First-principles data

## HfO2(101) [P4_2/nmc] on a ZrO2(111) [Fm-3m] substrate
r²SCAN+rVV10 results
work of separation W_sep: 2.88 J/m²
shortest interatomic distance across the interface: 2.07 angstrom
dipole-induced potential shift at the interface: 0.13 eV

## the interface of HfN(111) on GaN(0001)
DFT (r2SCAN) results
remark: the cell has a built-in field; an idealized interface; this method failed its lab check on Si and Ge
electron SBH: 0.44 eV
SBH for holes: 1.91 eV

## Rh(111) on Ta2O5(111) (B-type pentoxide structure)
r²SCAN+rVV10 results
remark: this method failed a lab check: a work of adhesion's change between two substrates
work of separation W_sep: 1.40 J/m²
W_adh (upper limit 2 × metal surface energy): 1.40 J/m²
angle of contact: 119 deg

## NiAl(110) in contact with SrO-ended SrTiO3(001)
r²SCAN+rVV10 with HSE06 band edges results
Schottky barrier height for electrons: 0.26 eV